Computed values

Task: estimate the DFT-PBE result for the point defect Ge_P (8-fold site) in monoclinic Sr3P4 (space group Cc) (sublattice concentration 1/16) (remark: doubtful: the moment doesn't fit the electron count, so bands are partly filled on this k-mesh).
Answer: net spin magnetization integrated over the cell 0.553 μ_B and largest atomic spin magnetic moment 0.156 μ_B

Q: What does DFT-PBE give for the point defect Se_Br in trigonal Mg2VBr6 (space group P-31m) (with 16.7% selenium)?
A: The net spin magnetization integrated over the cell is 2 μ_B and the largest atomic spin magnetic moment is 2.043 μ_B.

Q: What does DFT-PBE give for the point defect Se_P (site 3 of 5) in trigonal In5GaP5Sb (space group P3m1) (with 20% selenium) (remark: doubtful)?
A: The net spin magnetization integrated over the cell is 0.101 μ_B and the largest atomic spin magnetic moment is 0.030 μ_B.

Task: estimate the PBE0 result for the point defect Pb_Al in cubic aluminum monophosphide (sublattice concentration 1/16) (remark: doubtful).
Answer: net spin magnetization integrated over the cell 0.500 μ_B and largest atomic spin magnetic moment 0.020 μ_B